Calculations on BeZnSn2As4 [I-42m] with r²SCAN + SOC (remark: The undoped crystal's own electrons and holes change the coefficient by 10 μV/K or more up to 10¹⁸ per cm³ at 600 K and up to 10¹⁹ at 900 K, and the second set's often at heavier doping and lower temperature too. Those values, of which some even have their sign reversed, hang on the gap, and on giving electrons and holes the same relaxation time. r2SCAN usually makes a gap too narrow. HSE06 gives these bands a gap of 0.73 eV) yield an intrinsic a-axis conductivity normalised by the relaxation time τ at 300 K of 0.00064 ×10¹⁸ per Ω m s, an intrinsic a-axis conductivity normalised by the relaxation time τ at 600 K of 0.079 ×10¹⁸ per Ω m s, an intrinsic a-axis conductivity normalised by the relaxation time τ at 900 K of 0.57 ×10¹⁸ per Ω m s, a c-axis electrical conductivity per relaxation time σ/τ of the undoped material at 300 K of 0.00050 ×10¹⁸ per Ω m s, a c-axis electrical conductivity per relaxation time σ/τ of the undoped material at 600 K of 0.068 ×10¹⁸ per Ω m s and a c-axis electrical conductivity per relaxation time σ/τ of the undoped material at 900 K of 0.49 ×10¹⁸ per Ω m s.
With r²SCAN + SOC, we obtain for RuAsTe [P2_1/c, #14] (remark: The undoped crystal's own electrons and holes change the coefficient by 10 μV/K or more up to 10¹⁹ per cm³ at 900 K, and the second set's often at heavier doping and lower temperature too. Those values hang on the gap, and on giving electrons and holes the same relaxation time. r2SCAN usually makes a gap too narrow. HSE06 gives these bands a gap of 1.60 eV) an intrinsic σ/τ along the most conductive axis at 600 K of 0.00046 ×10¹⁸ per Ω m s, an intrinsic σ/τ along the most conductive axis at 900 K of 0.029 ×10¹⁸ per Ω m s, a relaxation-time-normalized conductivity at 600 K (undoped, second-highest principal value) of 0.00036 ×10¹⁸ per Ω m s, a relaxation-time-normalized conductivity at 900 K (undoped, second-highest principal value) of 0.022 ×10¹⁸ per Ω m s, an undoped σ/τ along the least conducting axis at 600 K of 0.00020 ×10¹⁸ per Ω m s and an undoped σ/τ along the least conducting axis at 900 K of 0.014 ×10¹⁸ per Ω m s.